{"formula": "bare Si(100) p(2×2) surface with tilted dimers", "case": "surface Si atom (bonded to H and 3 Si; 0.3 Å below the adsorbate-free surface's top heavy atom) beside reacted trisilylamine (split into H8NSi3 (on Si) and H (on Si)), surface coverage 0.85 nm⁻²", "xc": "r2SCAN ΔSCF on r2SCAN+rVV10 geometries", "remark": "its lab check passed, but had no case like this; other products may be lower", "silicon 2p3/2 ionisation energy referred to the adsorbate-free surface's vacuum level after calibration against a single measured line [eV]": 104.37, "Si 2p3/2 binding energy shift relative to the substrate peak [eV]": 0.12, "initial-state contribution to the Si 2p3/2 core-level shift relative to the substrate peak [eV]": -0.10, "ΔBE_final(Si 2p3/2) vs. substrate peak [eV]": 0.22}
{"formula": "bare (0001) β-Si3N4", "case": "surface Si atom (bonded to 3 N, and to C of the adsorbate; 0.3 Å below the adsorbate-free surface's top heavy atom; one of 2 alike) beside intact adsorbed aniline, surface coverage 0.67 nm⁻²", "xc": "PBEsol ΔSCF on r2SCAN+rVV10 geometries", "remark": "its lab check passed, but had no case like this; the surface is metastable, as it has a lower form", "silicon 2p3/2 ionisation energy referred to the adsorbate-free surface's vacuum level after calibration against a single measured line [eV]": 106.85, "Si 2p3/2 binding energy shift relative to the substrate peak [eV]": 0.13}
{"formula": "amorphous InGaZnO4 surface with OH at an areal density of 6.9 nm⁻²", "case": "Si atom (in a molecule with no bond to the surface; bonded to N and 3 C) of intact adsorbed SiMe3(NMe2), surface coverage 0.86 nm⁻²", "xc": "PBEsol ΔSCF on r2SCAN+rVV10 geometries", "remark": "its lab check passed, but had no case like this; one small patch, and a learned potential made the glass; the surface is metastable, as it has a lower form", "silicon 2p3/2 ionisation energy referred to the adsorbate-free surface's vacuum level after calibration against a single measured line [eV]": 105.33}
{"formula": "gaseous trimethyl(pyrrolidino)silane (SiMe3(NC4H8))", "case": "Si atom (bonded to N and 3 C), gas phase, single molecule", "xc": "HSE06 ΔSCF on r2SCAN+rVV10 geometries", "Si 2p3/2 ionization potential (IP, relative to vacuum, aligned to one experimental line) [eV]": 105.73, "silicon 2p3/2 core-electron binding energy shift (ΔCEBE) from Si bonded to 4 H in gaseous SiH4 [eV]": -1.37}
{"formula": "Ir(111), with a quarter layer of O in fcc hollows (2×2)", "case": "Si atom (in C6H15O3Si; bonded to 3 O, and to O of the surface) of reacted Si(OEt)4 (split into C6H15O3Si (on Ir and O) and C2H5O (on Ir)), coverage 0.98 per nm²", "xc": "r2SCAN ΔSCF on r2SCAN+rVV10 geometries", "remark": "its lab check passed, but had no case like this; other products may be lower", "Si 2p3/2 binding energy (referenced to the Fermi level, calibrated to one measured line) [eV]": 101.37}
{"formula": "dried non-crystalline SiO2 with strained, surface-exposed Si and free OH at an areal density of 1.4 nm⁻²", "case": "surface Si atom (bonded to 3 O, and to C of the adsorbate; 1.4 Å below the adsorbate-free surface's top heavy atom) beside reacted AlEt3 (split into C4H10Al (on O) and C2H5 (on Si)), surface coverage 0.69 nm⁻²", "xc": "HSE06 ΔSCF on r2SCAN+rVV10 geometries", "remark": "its lab check passed, but had no case like this; one small patch, and a learned potential made the glass; the surface is metastable, as it has a lower form; other products may be lower", "silicon 2p3/2 ionisation energy referred to the adsorbate-free surface's vacuum level after calibration against a single measured line [eV]": 108.23, "Si 2p3/2 binding energy shift relative to the substrate peak [eV]": -0.62}
{"formula": "gaseous tris(dimethylamino)silane (SiH(NMe2)3)", "case": "Si atom (bonded to H and 3 N), gas phase, single molecule", "xc": "r2SCAN ΔSCF on r2SCAN+rVV10 geometries", "Si 2p3/2 ionization potential (IP, relative to vacuum, aligned to one experimental line) [eV]": 106.16, "silicon 2p3/2 core-electron binding energy shift (ΔCEBE) from Si bonded to 4 H in gaseous SiH4 [eV]": -0.94, "Si 2p3/2 BE shift, initial-state part (reference: Si bonded to 4 H in gas-phase SiH4) [eV]": -0.31, "screening contribution to the Si 2p3/2 binding energy shift with respect to Si bound to 4 H atoms in gaseous SiH4 [eV]": -0.63}
{"formula": "clean (010) face of orthorhombic NiSi (Pnma, shortest axis b)", "case": "surface Si atom (bonded to 4 Ni and Si, and to Si of the adsorbate; 0.1 Å above the adsorbate-free surface's top heavy atom) beside intact adsorbed SiH3, surface coverage 0.89 nm⁻²", "xc": "PBEsol ΔSCF on r2SCAN+rVV10 geometries", "remark": "its lab check passed, but had no case like this; the thin slab distorts; the surface is metastable, as it has a lower form; at best metastable, as a reacted form is lower", "Si 2p3/2 binding energy (referenced to the Fermi level, calibrated to one measured line) [eV]": 99.46, "Si 2p3/2 binding energy shift relative to the substrate peak [eV]": -0.31}